First-principles data

GaAl3N4 (P-43m), -1.6% equibiaxial strain in (001) | PBEsol (remark: without LO-TO splitting) | top zone-centre optical mode: 721 cm⁻¹